First-principles data

| formula | case | theory | remark | quadrupole coupling C_Q of ⁶⁷Zn [MHz] | field-gradient asymmetry η |
|---|---|---|---|---|---|
| Ga-Zn-O in the amorphous phase (Ga:Zn at. ratio 1:2) | Zn atom (bonded to 4 O; 2.95 Å from the defect) at an O vacancy (charge +2; the missing O was bonded to 1 Ga and 2 Zn; nearest metals Zn at 2.1 Å, Zn at 2.1 Å, Ga at 2.5 Å, Zn at 2.9 Å and Zn at 3.3 Å) | r²SCAN | such values missed their lab check; a learned potential made the glass; includes a lasting rearrangement of the glass | 20.6 | 0.51 |